Computed values

At the PBEsol ΔSCF on r2SCAN+rVV10 geometries level, a C atom (bonded to H, 2 C and Ni; one of 4 alike) of intact adsorbed NiCp2 on Ru(0001), with a quarter layer of O in hcp hollows (2×2) (coverage 0.99 per nm²) (remark: not checked against measurements; partly dissociated, with a bond stretched by over 18%) shows a work-function-corrected C 1s binding energy shift vs. C with 4 bonded H neighbours in CH4 vapour (Φ of the adsorbate-free surface added) of -1.83 eV.

At the HSE06 ΔSCF on r2SCAN+rVV10 geometries level, an I atom (bonded to 2 Hf of the surface) of reacted TiI4 (split into I3Ti (on Hf and O) and I (on Hf)) on clean monoclinic HfO2(-111) slab (coverage 0.76 per nm²) (remark: not checked against measurements; other products may be lower) shows a core-level I 3d5/2 binding-energy shift (relative to I bonded to Ti in gaseous titanium tetraiodide) of -2.13 eV.

According to r²SCAN, Ge on Y's site next to N on O's site in cubic Y2O3 in Ia-3 (charge +3, C1 symmetry, local vibrational mode: the 2nd highest of 2, mainly a stretch of Ge-N) (remark: its lab check passed, but had no case like this; may lie within the host's longitudinal optical band) has a harmonic wavenumber ν̃ of 638 cm⁻¹ and a ν̃_harm (¹⁴N → ¹⁵N at the defect's N) of 627 cm⁻¹.

At the r2SCAN+rVV10 level, an M-phase (P21/c) Hf0.5Zr0.5O2 (111) film with 6 layers of metal ions and vacuum on both sides (Hf and Zr in alternate planes, bare, doped with 1 Sr for Hf and 1 O vacancy per 49 Å² cell, dopants in the second cation layer) (remark: this method missed its lab check) shows an E_seg relative to the middle of the film (negative means favorable) of -1.227 eV per Sr.

According to binary-encounter-Bethe (BEB) theory on G0W0 levels//ωB97X-D3(BJ), gaseous ZrCl3(NMe2) (name: trichloro(dimethylamido)zirconium) (remark: not checked against measurements) has a total ionization cross section at an incident electron energy of 70 eV of 22.7 Å², a total ionization cross section at an incident electron energy of 100 eV of 21.9 Å², a total ionization cross section at an incident electron energy of 200 eV of 17.1 Å², a total ionization cross section at an incident electron energy of 500 eV of 9.91 Å² and a total ionization cross section at an incident electron energy of 1000 eV of 5.97 Å².

At the RPBE//r2SCAN+rVV10 level, the reaction InCH3(g) + NH2* → NH(InH(CH3))* (insertion in a surface bond) at a surface Al atom on otherwise H-covered AlN(0001) (H on three top atoms in four, a neighbouring Al bears H, 1.00 nm² cell) (remark: not checked against measurements; the surface rearranged as it relaxed) shows an energy of adsorption before reaction, with negative values for bound states of -1.68 eV and an E(product) − E(separated reactants) of -0.54 eV.

At the harmonic transition-state theory on r2SCAN+rVV10//rev-vdW-DF2 level, the reaction Si2H6* → 2 SiH3* on Co/Si-terminated CoSi(100) precovered with 1.9 (Cp) per nm² (1.56 nm² cell) (remark: the same calculation in rev-vdW-DF2 missed its lab check on clean surfaces' barriers; the slab's lower magnetic state isn't used) shows a log10 kb (s⁻¹ per site, unit coverages) at 300 °C of 4.0 and a log10 of the reactive sticking coefficient at 300 °C, neglecting site blocking by the layer of 0.0.

At the RPBE level, an atom of copper replacing scandium at the coincidence interface joining the (111) face of Al3Sc to the (0001) face of ruthenium (one solute atom per 0.87 nm², matched at 3:13 surface cells, rotated by 16.1°, Ru strained by 2.7% and 2.7%) (remark: not checked against measurements; an idealized interface, with no sites tried inside the Ru) shows a segregation energy at the most stable site, relative to a substitutional site in bulk Al3Sc (negative = favorable segregation) of -1.29 eV.

According to r²SCAN, an O vacancy (charge 0) in amorphous indium gallium zinc oxide with an atomic ratio of In:Ga:Zn = 2:1:2 (remark: not checked against measurements; a learned potential made the glass; with the core hole its sign may differ; some sites may ionize in a larger cell; some sites include a lasting rearrangement of the glass) has an average over 27 defect sites of the mean initial-state O 1s core-level binding-energy shift of O atoms within 4 Å of the defect, relative to the same atoms without the defect of 0.00 eV, a ΔBE(O 1s) (initial state, with defect minus without for the same atoms, mean over O at r ≤ 4 Å from the defect, min over 27 sites) of -0.16 eV, an initial-state O 1s ⟨EB(with defect) − EB(without defect)⟩ over the same O atoms within 4 Å of the defect (maximum of 27 sites) of 0.17 eV and a 1σ of the initial-state O 1s ΔBE across 27 sites (mean over O within 4 Å of the defect, vs. the same atoms without the defect) of 0.09 eV.

According to ωB97M(2) with measured sublimation enthalpies, the reaction Ir(EtCp)(cod)(g) + 26/5 N2H4(g) → Ir(s) + 52/5 HCN(g) + 13/2 H2(g) + 23/5 CH4(g) (cod: 1,5-cyclooctadiene) (remark: the same calculation in ωB97M-V missed its lab check) has a ΔH_rxn(298 K) of 4.98 eV.

According to ωB97M-V/SMD//B3LYP-D4, the aqueous oxidation of the Si-Si bond of SiH2(NH2)-SiH3 (a cluster model of silicon-rich nitride) by HO2⁻ (3 further explicit waters, etchant at 1 mol/L, multistep oxidation) (remark: this method missed its lab check; probably overstates the barrier, as another protonated group would leave first) has a ΔG‡ at 25 °C (maximum rise in G from the reactants or any prior on- or off-path minimum) of 48.3 kJ/mol and a log10 k (Eyring, per bond, k in s⁻¹, 25 °C, 1 M etchant) of 4.3.

According to HSE06 (relaxed in HSE06), H interstitial in an amorphous In-Sn mixed oxide (In:Sn = 5:1 by moles of metal) (155-atom sample no. 1, Fermi level at the conduction band minimum, against ½H2) (remark: a learned potential made the glass; the activation energy is too high, to judge by measurements on In-Ga-Zn oxides) has an E_f + Em (lowest formation energy, long-range migration barrier), q = +1 of -0.37 eV.

At the LAK on r2SCAN geometries level, a Ga atom (bonded to 4 O; 2.48 Å from the defect) at interstitial H (charge -1; as H on metal; nearest metals Zn at 1.6 Å, Zn at 1.7 Å, Ga at 2.5 Å, Zn at 2.5 Å and Ga at 3.0 Å) in amorphous indium gallium zinc oxide with an atomic ratio of In:Ga:Zn = 2:1:3 (remark: such values missed their lab check; a learned potential made the glass; usually not the lowest form at this charge) shows a ⁷¹Ga quadrupolar coupling constant C_Q of 15.9 MHz.

According to r²SCAN, Cu in an interstitial position (Cu_i) in cubic Ga3AlP4 in P-43m (an ordered alloy) (remark: a lower state may be missing; the spin is unsure) has a no. of unpaired e⁻ (charge +1) of 0.0, a no. of unpaired e⁻ (charge 0) of 1 and a μ_Cu in the PAW sphere at defect charge state q = 0 of 0.08 Bohr magnetons.

At the HSE06 on r2SCAN geometries level, an O vacancy with one H 3.6 Å away (charge 0; as H on metal; the missing O was bonded to 1 In, 2 Ga and 1 Zn; the metals nearest to the vacant site are Ga at 1.8 Å, Zn at 2.7 Å, Ga at 3.0 Å, Ga at 3.4 Å and Ga at 3.7 Å) in a-InGaZnO4 (low density, 4.75 g/cc) (remark: not checked against measurements; a learned potential made the glass; this form is never the stable one in HSE06) shows a standard deviation σ of the entire In, Ga and H hyperfine pattern in ESR of 176.3 mT, an overall ESR hyperfine broadening from In, Ga and H nuclei (standard deviation σ, single dominant nucleus excluded) of 2.9 mT and a PR_spin (fraction of cell, ≈170 atoms) of 0.015.

At the r²SCAN level, Ga diffusion along the coincidence interface of Cu(111) with N-terminated TiN(111) (matched at 4:3 surface cells, rotated by 30°, TiN strained by -2.4% and -2.4%) (remark: this method missed its lab check; an idealized interface) shows a substitutional Ga energy relative to the most stable Ga site there of 0.00 eV and an excess energy of the Ga_Cu–V_Cu defect complex over the most favorable Ga state there of 0.14 eV.

According to rev-vdW-DF2, an ordered monolayer of the thiol C6H6S (R-SH → RS* + ½ H2, R = phenyl) on pristine (110) facet of Nb (5.21 molecules per nm², 2 per cell) (remark: this kind of calculation missed its lab check) has a film thickness from the topmost atom of the uncoated substrate to the topmost atom of the monolayer, ignoring hydrogen of 6.2 angstrom.

According to HISS, V_O near an interface of Hf0.5Zr0.5O2/SiO2/Si(001) (0.6 Å into the amorphous SiO2 from interface 2, the first interface of SiO2 with Hf0.5Zr0.5O2, at a site bonded to 2 Si) (remark: one site in one model; shallow levels aren't counted) has a charge state of lowest formation energy over the whole Si band gap of 0.00 e.

At the r²SCAN level, an O atom (bonded to 3 Ga; to 4 Ga without the defect; 2.73 Å from the defect) at an O vacancy holding two H (charge +2; as one H on metal and a hydroxyl; the missing O was bonded to 2 In and 1 Ga; nearest metals Ga at 1.9 Å, In at 2.3 Å, In at 2.4 Å, In at 3.4 Å and Ga at 3.5 Å) in amorphous In-Ga oxide (In:Ga = 1:2) (remark: such values missed their lab check; a learned potential made the glass; includes a lasting rearrangement of the glass) shows a nuclear quadrupole coupling constant C_Q of ¹⁷O of 3.07 MHz and a quadrupole asymmetry parameter η of 0.31.

At the HSE06-D3(BJ)//r2SCAN+rVV10 level, the etch step (*O)3SiCl + HCl(g) + H2O(g) → (*O)2SiCl2 + *OH + H2O(g) (HCl breaking the Si-O back bond, with H2O as the proton's relay) on α-cristobalite SiO2(101) surface with 4.9 single silanols/nm² (1.63 nm² cell) (remark: r2SCAN+rVV10 missed its lab check on barriers; a higher saddle may lie on the way; a lower path may exist; a proton is already shared or passed in the adsorbed state) shows an activation energy Ea with respect to the adsorbed reactant state of 2.25 eV.

According to r²SCAN, a Ga atom (bonded to 5 O; 3.40 Å from the defect) at an O vacancy (charge 0; the missing O was bonded to 1 Ga and 2 Zn; nearest metals Ga at 1.5 Å, Zn at 1.8 Å, Zn at 2.1 Å, Ga at 2.8 Å and Ga at 3.3 Å) in amorphous Ga-Zn oxide (Ga:Zn = 1:1) (remark: not checked against measurements; a learned potential made the glass; with the core hole its sign may differ) has an initial-state gallium 1s core-electron binding energy minus its mean value in the film without defects of -0.11 eV and a defect-induced initial-state shift in the Ga 1s binding energy of the same atom of 0.03 eV.

According to rev-vdW-DF2, the SiH2I2* → SiHI2* + H* step on Si-terminated NbSi2(10-12) at a N(CH3)2 precoverage of 3.9 nm⁻² (1.53 nm² cell) (remark: this method missed its lab check on clean surfaces' barriers; an adsorbed state may be short-lived; it may split as it lands; the surface itself rearranges; the layer rearranges into a higher form than its reference, and a lower one may exist; only an estimate, as no saddle converged) has an ETS − EIS, with the adsorbed reactant as initial state of 0.55 eV.

At the r2SCAN molecular dynamics level, the recoil ejection of H from the surface of H-saturated Si(110) (one H per surface Si) after addition of 4.8 H/nm² (kick along the outward normal to the H atom, which has 1 H-Si bond to the surface and is outermost, 1.25 nm² cell at 0 K, one trajectory after a recoil of 4.049 eV) shows an instantaneous restoring force experienced by H at time 2.03 fs of 3.04 eV/Å, an instantaneous restoring force experienced by H at time 4.65 fs of 2.61 eV/Å, an instantaneous restoring force experienced by H at time 8.5 fs of 0.92 eV/Å and an instantaneous restoring force experienced by H at time 13.92 fs of 0.40 eV/Å.

At the r2SCAN on r2SCAN+rVV10 geometries level, an F atom (bonded to C; one of 2 alike) of intact adsorbed CF2 on F-terminated amorphous Al2O3 (7.2 F nm⁻²) (coverage 0.90 per nm²) (remark: one small patch, and a learned potential made the glass; the surface is metastable, as it has a lower form; at best metastable, as a reacted form is lower) shows an atoms-in-molecules (AIM) charge on F in the ground state of -0.64 e.